Crystal; Symmetry; System; Method; Remark; On-site force constant of Ga (softest direction) [eV/Å²]; On-site force constant of Ga (intermediate direction) [eV/Å²]; On-site force constant of Ga (stiffest direction) [eV/Å²]
3C-SiC; F-43m; Ga on C's site, charge +2, 3 unpaired electrons; HSE06 hybrid DFT; "its small supercell probably lowers the symmetry; from a small supercell, whose images affect the defect strongly"; 15.6; 15.6; 15.7